DFT results

Task: estimate the r²SCAN+rVV10 result for Sc3BO6 (Pnma).
Answer: magnetic moment per atom 0.00 Bohr magnetons per atom

Task: estimate the r²SCAN+rVV10 result for Sc$_2$SiS (Cmcm, no. 63).
Answer: magnetic moment per atom 0.00 Bohr magnetons per atom

Task: estimate the r²SCAN result for Er2CoGe2 (C2/m) (remark: 4f moments left out).
Answer: magnetic moment per atom 0.00 Bohr magnetons per atom

Q: What does GGA-PBEsol give for La3SbSe2 (Immm)?
A: The magnetic moment per atom is 0.00 Bohr magnetons per atom.

Q: What does HSE06 give for Sn$_2$CaO$_5$ (Pbam, no. 55)?
A: The magnetic moment per atom is 0.00 Bohr magnetons per atom.

Q: What does r²SCAN give for Zn$_{10}$Fe$_3$ (Fmm2, no. 42)?
A: The magnetic moment per atom is 0.55 Bohr magnetons per atom.

Q: What does r²SCAN+rVV10 give for Pt$_3$Ce$_3$Sb$_4$ (I$\bar{4}$3d, no. 220)?
A: The magnetic moment per atom is 0.00 Bohr magnetons per atom.

Q: What does r²SCAN+rVV10 give for NaB3H8 (Pmmn)?
A: The magnetic moment per atom is 0.00 Bohr magnetons per atom.

Q: What does r²SCAN give for RaSi$_2$O$_5$ (C2/c, no. 15)?
A: The magnetic moment per atom is 0.00 Bohr magnetons per atom.

Q: What does r²SCAN give for Mg$_8$Ca (I4/mmm, no. 139)?
A: The magnetic moment per atom is 0.00 Bohr magnetons per atom.

Task: estimate the r²SCAN result for RbCs$_6$P (C2/c, no. 15) (remark: the magnetic order is undecided).
Answer: magnetic moment per atom 0.05 Bohr magnetons per atom

Task: estimate the r²SCANh result for monoclinic lithium metastannate.
Answer: magnetic moment per atom 0.00 Bohr magnetons per atom

Q: What does r²SCAN give for SrAs2P (C2/m)?
A: The magnetic moment per atom is 0.00 Bohr magnetons per atom.

Q: What does r²SCANh give for AlAgGeSe$_4$ (I$\bar{4}$, no. 82)?
A: The magnetic moment per atom is 0.00 Bohr magnetons per atom.

Task: estimate the r²SCAN+rVV10 result for NaSb$_3$O$_4$Cl$_2$ (Amm2, no. 38).
Answer: magnetic moment per atom 0.00 Bohr magnetons per atom

Task: estimate the HSE06 result for CaMg2P2 (P-3m1).
Answer: magnetic moment per atom 0.00 Bohr magnetons per atom

Q: What does GGA-PBEsol give for aluminium diboride (P6/mmm, no. 191)?
A: The magnetic moment per atom is 0.00 Bohr magnetons per atom.

Task: estimate the r²SCANh result for n = 3 Ruddlesden–Popper Ti$_3$Sr$_4$O$_{10}$.
Answer: magnetic moment per atom 0.00 Bohr magnetons per atom

Q: What does r²SCAN+rVV10 give for InHf$_2$P (P6$_3$/mmc, no. 194)?
A: The magnetic moment per atom is 0.00 Bohr magnetons per atom.

Task: estimate the r²SCAN result for TaHfN (P4/nmm, no. 129).
Answer: magnetic moment per atom 0.00 Bohr magnetons per atom

Task: estimate the r²SCANh result for Al$_2$SbP (I$\bar{4}$2d, no. 122).
Answer: magnetic moment per atom 0.00 Bohr magnetons per atom

Task: estimate the r²SCANh result for Mo$_2$MgO$_4$ (Fd$\bar{3}$m, no. 227).
Answer: magnetic moment per atom 0.00 Bohr magnetons per atom

Q: What does r²SCAN give for Al$_2$Ir$_6$B (Fm$\bar{3}$m, no. 225)?
A: The magnetic moment per atom is 0.00 Bohr magnetons per atom.

Task: estimate the r²SCAN result for Nb$_3$ScO$_9$ (P2$_1$/m, no. 11).
Answer: magnetic moment per atom 0.00 Bohr magnetons per atom

Task: estimate the HSE06 result for Sn$_2$MgNa$_2$S$_6$ (C2/m, no. 12).
Answer: magnetic moment per atom 0.00 Bohr magnetons per atom

Task: estimate the r²SCAN result for TbLi$_3$Te$_3$ (R$\bar{3}$, no. 148) (remark: 4f moments left out).
Answer: magnetic moment per atom 0.00 Bohr magnetons per atom

Task: estimate the r²SCAN result for Sc3InO (Pm-3m).
Answer: magnetic moment per atom 0.00 Bohr magnetons per atom

Q: What does r²SCAN give for IrNiMg (P4$_3$22, no. 95)?
A: The magnetic moment per atom is 0.00 Bohr magnetons per atom.

Task: estimate the r²SCAN+rVV10 result for BeAs2 (I4122).
Answer: magnetic moment per atom 0.00 Bohr magnetons per atom

Task: estimate the r²SCAN+rVV10 result for Ni$_5$Ca (P6/mmm, no. 191).
Answer: magnetic moment per atom 0.43 Bohr magnetons per atom

Task: estimate the r²SCAN result for TaVO5 (Pnma).
Answer: magnetic moment per atom 0.00 Bohr magnetons per atom

Task: estimate the r²SCAN result for Al$_2$SrSiO$_3$N$_2$ (P2$_1$2$_1$2$_1$, no. 19).
Answer: magnetic moment per atom 0.00 Bohr magnetons per atom